Calculated properties

A neutral Bi-site vacancy (V_Bi) in In3BiTe4 (space group I4/mmm, no. 139) (32-atom supercell, referenced to the pure elements) was studied in DFT-PBEsol, where its formation energy equals 0.1 eV.
A neutral Sn vacancy in a sheet of SnPtS2Se2 (36-atom cell, from the pure elements) was studied in PET-OMat-S (machine-learned potential), where its formation energy equals 3.1 eV.
Within r²SCAN+SOC, a neutral Rh-site vacancy (V_Rh) in TiRhAs (space group P31m, no. 157) (27-atom supercell, referenced to the pure elements) is found to have a formation energy of 1.3 eV.
A neutral Te-on-Se antisite in SrAg2SeTe (space group P3m1) (30-atom cell, from the pure elements) was studied in DFT-PBEsol, where its formation energy equals 0.4 eV.
Within TM, a neutral Y interstitial in YMo6Se8 (space group R-3) (30-atom cell, from the pure elements) (remark: doubtful: it includes the strain energy of another functional's geometry) is found to have a formation energy of -1.1 eV.
A neutral O-site vacancy (V_O) in Ba2CuO2F2 (space group I4/mmm, no. 139) (35-atom supercell, referenced to the pure elements) was studied in DFT-PBEsol, where its formation energy equals 2.5 eV.
Within MACE-MPA-0 (machine-learned potential), a neutral In-on-Hf antisite (site 2 of 5) in MgHf12In3 (space group P4/mmm) (32-atom cell, from the pure elements) is found to have a formation energy of 0.0 eV.
Within DFT-PBEsol, a neutral Bi-site vacancy (V_Bi) in Cu3BiS4 (space group I-42m, no. 121) (32-atom supercell, referenced to the pure elements) is found to have a formation energy of 2.5 eV.
Within DFT-PBEsol, a neutral C-site vacancy (V_C) (site 1 of 2) in Hf5C3Sn2 (space group P-1, no. 2) (30-atom supercell, referenced to the pure elements) is found to have a formation energy of 3.3 eV.
A neutral Ga-site vacancy (V_Ga) (next to 1 Ga, 2 S and 1 Se) in a sheet of ordered GaSe0.5S0.5 (32-atom supercell, referenced to the pure elements) was studied in r²SCAN+D3(BJ)-ATM (remark: doubtful: it includes the strain energy of another functional's geometry), where its formation energy equals 3.1 eV.
Within DFT-r2SCAN, a neutral Ir-on-Rh antisite in La2Ir3RhSi4 (space group P-4m2) (40-atom cell, from the pure elements) is found to have a formation energy of 0.0 eV.
Within r²SCAN+D3(BJ)-ATM, a neutral O vacancy (site 2 of 4) in KLuW2O8 (space group C2/c) (24-atom cell, from the pure elements) is found to have a formation energy of 6.0 eV.
Within DFT-PBEsol, a neutral Si vacancy (site 3 of 4) in Ge7Si4C (space group Cm) (36-atom cell, from the pure elements) is found to have a formation energy of 1.6 eV.
A neutral Sn-site vacancy (V_Sn) in La3CoAl3Sn2 (space group P31m, no. 157) (27-atom supercell, referenced to the pure elements) was studied in LAK (remark: doubtful: it includes the strain energy of another functional's geometry), where its formation energy equals 1.4 eV.
A neutral Ca antisite on the Th site (Ca_Th) in CaThI6 (space group R-3, no. 148) (32-atom supercell, referenced to the pure elements) was studied in DFT-PBEsol, where its formation energy equals 3.0 eV.
Within r²SCAN+D3(BJ), a neutral Se-site vacancy (V_Se) (6-fold site) in BaCaZnSe3 (space group Cmcm, no. 63) (36-atom supercell, referenced to the pure elements) is found to have a formation energy of 4.1 eV.
A neutral N interstitial (N_i) in Zr5N5O2 (space group C2/m, no. 12) (36-atom supercell, referenced to the pure elements) was studied in DFT-HSE06 (remark: doubtful: it includes the strain energy of another functional's geometry), where its formation energy equals 2.5 eV.
A neutral P antisite on the Bi site (P_Bi) in Sc2PBi (space group R3m, no. 160) (28-atom supercell, referenced to the pure elements) was studied in DFT-r2SCAN, where its formation energy equals -0.6 eV.
A neutral Cu antisite on the In site (Cu_In) in CuInS2 (space group R3m, no. 160) (28-atom supercell, referenced to the pure elements) was studied in DFT-PBEsol, where its formation energy equals 0.2 eV.
Within PET-OMat-S (machine-learned potential), a neutral Sr-site vacancy (V_Sr) in SrBeSbH (space group P3m1, no. 156) (72-atom supercell, referenced to the pure elements) is found to have a formation energy of 3.3 eV.
A neutral Pb vacancy (next to 3 S and 3 Se) in Pb7SnS6Se2 (space group P-1) (32-atom cell, from the pure elements) was studied in WC (remark: doubtful: it includes the strain energy of another functional's geometry), where its formation energy equals 2.4 eV.
The neutral F interstitial (F_i) in NbMoSeTe3 (space group P3m1, no. 156) (24-atom supercell, referenced to the pure elements) was studied in r²SCAN+rVV10, where its formation energy equals -2.5 eV.
A neutral N-site vacancy (V_N) (next to 4 Hf and 2 Sc) in ScHf3N2 (space group P-3m1, no. 164) (36-atom supercell, referenced to the pure elements) was studied in DFT-r2SCAN, where its formation energy equals 4.2 eV.
Within DFT-HSE06, a neutral Zn vacancy in Zr2MnZn (space group P4/mmm) (32-atom cell, from the pure elements) (remark: doubtful: it includes the strain energy of another functional's geometry) is found to have a formation energy of 1.9 eV.
Within DFT-PBEsol, a neutral Sc-site vacancy (V_Sc) in ScCo2In (space group P4/mmm, no. 123) (32-atom supercell, referenced to the pure elements) is found to have a formation energy of 4.1 eV.
A neutral Ga interstitial (Ga_i) in Sr2AgGa3Ge4 (space group P-4m2, no. 115) (30-atom supercell, referenced to the pure elements) was studied in DFT-HSE06 (remark: doubtful: it includes the strain energy of another functional's geometry), where its formation energy equals 1.7 eV.
A neutral Ru antisite on the W site (Ru_W) in Ta2WRu (space group Fm-3m, no. 225) (32-atom supercell, referenced to the pure elements) was studied in DFT-PBEsol, where its formation energy equals -0.3 eV.
A neutral Mg-site vacancy (V_Mg) (next to 4 S) in Mg3Cd3S5Te (space group Cm, no. 8) (36-atom supercell, referenced to the pure elements) was studied in PET-OMat-S (machine-learned potential), where its formation energy equals 5.0 eV.
A neutral Te-site vacancy (V_Te) in SrAg2Te2 (space group I4/mmm, no. 139) (25-atom supercell, referenced to the pure elements) was studied in optB88-vdW (remark: doubtful: it includes the strain energy of another functional's geometry), where its formation energy equals 1.6 eV.
A neutral O vacancy (4-fold site) in Sr2CrTaO6 (space group I4/m) (30-atom cell, from the pure elements) was studied in r²SCAN+rVV10 (remark: not the ground state; doubtful: it includes the strain energy of another functional's geometry), where its formation energy equals 6.3 eV.
The neutral Cu interstitial (Cu_i) in Zr2TiS6 (space group P-3m1, no. 164) (36-atom supercell, referenced to the pure elements) was studied in HSE06+D3(BJ) (remark: doubtful: it includes the strain energy of another functional's geometry), where its formation energy equals 0.0 eV.
A neutral Pt vacancy in a sheet of MnPt2Se6 (27-atom cell, from the pure elements) was studied in DFT-r2SCAN, where its formation energy equals 3.3 eV.